DFT results

compound & symmetry & system & theory & result \\
\hline
sapphire (aluminium oxide) & - & Mg$_{Al}$-N$_{O}$ associate, charge +3, spin 1/2, about C1 symmetry, nucleus: Al with 6 O at 1.84 to 1.97 Å, 2.73 Å from the atom with the most spin & DFT-HSE06 & ²⁷Al quadrupolar coupling constant 3.29 MHz; EFG asymmetry parameter η 0.41; atomic spin population (Voronoi partitioning) 0.008 electrons; spin-up minus spin-down s occupation in the atom's PAW sphere 0.002 electrons; PAW-sphere p spin population of the atom 0.004 electrons; d-orbital spin population in the atom's PAW sphere 0.002 electrons \\
wurtzite aluminium nitride & P6$_{3}$mc, no. 186 & Cr$_{Al}$, charge +2, spin 1/2, about Cs symmetry, nucleus: Al with 4 N at 1.86 to 1.99 Å, 3.11 Å from the atom with the most spin, mean of 4 alike & DD-PBE0 on HSE06 geometries & ²⁷Al quadrupolar coupling constant 9.67 MHz; atomic spin population (Voronoi partitioning) 0.005 electrons \\
HfZrO4 & Pc & Al on Zr's site next to N on O's site, polar orthorhombic phase, Hf and Zr in alternate (001) planes, charge +1, spin 1/2, on the O site with 1 Hf and 2 Zr at a mean 2.11 Å, about C1 symmetry, nucleus: Al with 4 O at 1.81 to 2.01 Å and 1 N at 1.93 Å, part of the defect, 1.93 Å from the atom with the most spin & PBEsol on HSE06 geometries & ²⁷Al quadrupolar coupling constant -9.67 MHz; atomic spin population (Voronoi partitioning) -0.003 electrons \\